First-principles data

formula, space group, theory, formation energy [eV/atom]
AcNaOBr2, P4/nmm, r²SCAN+rVV10, -2.71
Zr-Pt-Al compound Zr2PtAl, Amm2, r²SCAN, -0.80
YNi3Si3, I4/mmm, r²SCAN, -0.76
Sr-Pt-Sn compound Sr3Pt3Sn, Cmcm, r²SCAN, -0.89
CsNaLiP (cesium sodium lithium phosphide), R3m, r²SCAN+rVV10, -0.49
Ag5TeSe6, C2/m, r²SCAN, -0.08
FeBrCl5, C2, r²SCAN+U+rVV10, -0.47
Ba2NiPt4Sb3 (barium nickel platinum antimonide), P-4m2, r²SCAN, -0.75